Formula  Case  Method  Shortest bond length of Zr at its most favourable position at the domain wall [Å]  Zr Bader charge at the energetically favored wall site [e]  min. Zr bond length (preferred domain) [Å]  net atomic charge of Zr from Bader analysis, preferred domain [e]
substitutional Zr_Hf defect at the (110) 180° domain wall of Pca2_1 Hf₀.₅Zr₀.₅O₂  with the tetragonal pattern reversed and the polar layers in register, cations ordered in planes that alternate along c, charge 0, defect at (0.5, 0.5, 0) of the non-polar parent's cell, one defect per 74 Å² of wall  r2SCAN+rVV10  2.03  2.68  2.04  2.69